HfCoAs [Pnma], (001) surface, 10.7 Å film | DFT (PBEsol) | calculated bandgap 0.00 eV
tetragonal barium magnesium arsenide (BaMg2As2) [I4/mmm], (1 0 0) surface, 4.3 Å thick | DFT (PBEsol) | calculated bandgap 1.13 eV